First-principles data

MgAg₄Ga₂ (Fddd)
functional: r2SCAN meta-GGA
L* value: 89
a*: -1
CIE 1976 b* coordinate: 1
colour coordinate C* (CIELAB): 1